Formula & Method & Remark & Result \\
\hline
Fm-3m VN(100) on P212121 As2O5(100) & r2SCAN+rVV10 & this method failed a lab check: work of separation & ideal work of separation 2.26 J/m2 \\
SiGe(110) (F$\bar{4}$3m)/MoS$_2$(0001) (R3m) & r2SCAN+rVV10 & - & ideal work of separation 0.27 J/m2; shortest nearest-neighbor distance across the interface 3.08 Å; dipole potential step across the interface -0.16 eV \\
TiO(20$\bar{1}$) (C2/m)/AcOBr(001) (P4/nmm) & r2SCAN+rVV10 & this method failed a lab check: work of separation & ideal work of separation 0.45 J/m2 \\
ZnSiN$_2$(100) (Pna2$_1$)/Ca$_2$Sn(101) (Pnma) & r2SCAN+rVV10 & - & ideal work of separation 2.04 J/m2; shortest nearest-neighbor distance across the interface 2.29 Å; dipole potential step across the interface 1.47 eV \\